Computed values

Calculations on rhombohedral Ca₂CdSeO₆ [R-3] with GGA-PBEsol (remark: without LO-TO splitting) yield a highest optical phonon frequency at Γ of 682 cm-1.

With BLYP+D3(BJ)-ATM, we obtain for tetragonal CdAs₂ [I4₁22] (-4.5% (110) biaxial strain) (remark: without LO-TO splitting) a highest optical phonon frequency at Γ of 259 cm-1.